Computed values

With DD-PBE0 on HSE06 geometries, we obtain for a Ti atom occupying a Hf lattice site (Ti_{Hf}) in monoclinic HfO₂ (space group No. 14) (charge -2, spin 1, about C1 symmetry, nucleus: Hf with 7 O at 1.97 to 2.29 Å, 3.92 Å from the atom with the most spin) (remark: hardly checked against measurements for such a metal; the isotropic part lacks core polarization) an isotropic component of the ¹⁷⁷Hf hyperfine tensor of 2.20 MHz and an axial part (A∥ − A_iso)/2 of the ¹⁷⁷Hf hyperfine tensor of -0.15 MHz.
Calculations on the elementary step CH₂CCHC* + * → CHCCHC* + H* on θ-CuAl₂(001) with Al termination with rev-vdW-DF2 (remark: this method missed its lab check; the surface itself rearranges) yield a barrier height from the adsorbed reactant to the transition state of 1.35 eV.